Computed values

- Y2Mn2FeCoGe4 [No. 21]: PBEsol+SOC (remark: doubtful: it includes the strain energy of another functional's geometry) energy of mixing ΔE_mix (reference states: YMnFeGe2 and YMnCoGe2, both in space group I-4m2) 4.126 meV per atom